First-principles data

We ran HSE06 (partly with r²SCAN force constants) + T-matrix and Boltzmann transport on carbon-site niobium (Nb(C)) in 4H-SiC (4H polytype, quasi-cubic (k) C site, charge +2, 1 unpaired electron, Nb relaxed off the site, no free-carrier scattering, 1e20 defects/cm³, averaged over directions) (remark: the same calculation in r2SCAN missed its lab check on dopants that give free carriers; leaves out scattering by the defect's spin or reorientation; from a small supercell, whose images affect the defect strongly) and found that its phonon thermal conductivity at 300 K with the defect's mass mismatch but unchanged force constants is 184 W m⁻¹ K⁻¹.